Simulation summary

According to r2SCAN+rVV10, Bi₃InTe₆ (R3m, No. 160) has a volume of 34.0 Å³ per atom.
According to HSE06 hybrid DFT, BaSO4 (I4/mmm) has a net magnetic moment of 0.00 μB per atom.
At the r2SCAN+rVV10 level, AgCuS₂ (I4̄2d, No. 122) shows a net magnetic moment of 0.00 μB per atom.
According to r2SCANh, AsO₂ (C2/c, No. 15) has a calculated least direct gap of 3.53 eV, a density of 5.75 g/cm³ and an energy above competing phases of 102 meV/atom.
At the r2SCAN+rVV10 level, Cs₂Ag₂CrS₄ (Ibam, No. 72) shows an energy above competing phases of 20 meV/atom.
According to r2SCAN+U, Ba2Co2O5 (P21) has a net magnetic moment of 0.00 μB per atom.
According to r2SCAN+rVV10, KCaCl₃ (R3c, No. 161) has a density of 2.13 g/cm³, an energy above competing phases of 23 meV/atom and a cohesive energy of 4.03 eV/atom. Measurements on KCaCl3 (chlorocalcite (orthorhombic), Pnma) find a density of 2.16 g/cm³.
At the r2SCAN+U level, RbNaMnI4 (I-4) (remark: the magnetic order is undecided) shows a largest atomic moment of 4.54 μB, a magnetisation of 0.00 T and a lead of parallel spins over the best other order of 0.0 meV per magnetic atom.
At the HSE06 hybrid DFT level, Hf₃Se₂S₄ (C2/m, No. 12) shows a calculated band gap of 1.59 eV.
At the r2SCAN+rVV10 level, CeSnPN (R3̄m, No. 166) shows a calculated band gap of 0.35 eV.
According to r2SCAN+rVV10, K₂Fe₃CuAs₄ (Ibam, No. 72) has a density of 4.83 g/cm³, an energy above competing phases of -19 meV/atom, a cohesive energy of 3.65 eV/atom and a states at Fermi level of 0.21 per eV per atom.
According to GGA-PBEsol, CaRh₆SbAs₃ (P6̄m2, No. 187) has a density of 9.51 g/cm³ and a states at Fermi level of 0.51 per eV per atom.